DFT results

formula & case & method & remark & result \\
\hline
reaction Si2H6* → 2 SiH3* on Si-terminated C49-TiSi2(021) (axes a < c < b) & - & harmonic transition-state theory on RPBE//rev-vdW-DF2 & the path may rise further; only an estimate, as no saddle converged; further bonds break past the saddle; the reactant is unbound in this method, so this means little & log10 of the forward rate constant in s⁻¹ (200 °C) 10.6; log10 of the forward rate constant in s⁻¹ (300 °C) 10.9; log10 of the forward rate constant in s⁻¹ (400 °C) 11.1 \\
reaction Rh(acac)(cod)* → Rh(CH3C(O)CHC(CH2)O)(cod)* + H* on Rh(111) precovered with 10.2 H per nm² & 1.57 nm² cell, acac: acetylacetonate, cod: 1,5-cyclooctadiene & harmonic transition-state theory on rev-vdW-DF2 & this method missed its lab check on clean surfaces' barriers; may be too fast, as any rise to the separated fragments isn't counted & log10 of the forward rate constant in s⁻¹ (200 °C) 8.1; log10 of the forward rate constant in s⁻¹ (300 °C) 9.0; log10 of the forward rate constant in s⁻¹ (400 °C) 9.6 \\
NH$_{3}$* → NH$_{2}$* + H* on acac-precovered Ir(111) (3.1 acac/nm²) & 1.61 nm² cell, acac: acetylacetonate & harmonic transition-state theory on rev-vdW-DF2 & this method missed its lab check on clean surfaces' barriers; the layer rearranges into a higher form than its reference, and a lower one may exist; the layer has a lower arrangement that the search missed; the layer rearranges into a lower form than its reference; the search may have missed a lower arrangement of the layer & log10 of the forward rate constant in s⁻¹ (200 °C) 2.5; log10 of the forward rate constant in s⁻¹ (300 °C) 4.4; log10 of the forward rate constant in s⁻¹ (400 °C) 5.8 \\
decomposition of adsorbed MoO(HCl)(NH) to adsorbed MoO(NH) and HCl over the Mo/N-terminated (001) surface of β-Mo$_{2}$N & - & harmonic transition-state theory on rev-vdW-DF2 & this method missed its lab check on barriers; the barrier may be far too high, as the path may not begin at the reactant's lowest pose; only an estimate, as no saddle converged & log10 of the forward rate constant in s⁻¹ (200 °C) 2.2; log10 of the forward rate constant in s⁻¹ (300 °C) 4.0; log10 of the forward rate constant in s⁻¹ (400 °C) 5.3; log10 of the backward rate constant in s⁻¹ (300 °C, per site at unit coverages) 2.6 \\